the HfPdCu (110) surface [#107] (7.1 Å film) was studied in HISS, where its work function equals 4.33 eV.